Simulation summary

PBEsol+SOC run on hexagonal close-packed Ni finished: total magnetic moment per atom = 0.62 μB/atom; vs observed: Ni (Fm-3m): saturation moment per atom = 0.616 μB (near 0 K)
OFR2 run on NaCl-type NpP finished: total magnetic moment per atom = 1.85 μB/atom